Calculated properties

CuInSSe in I2₁2₁2₁, #24 / LDA / lowest zone-center optical phonon frequency (negative if imaginary): 63.54 cm-1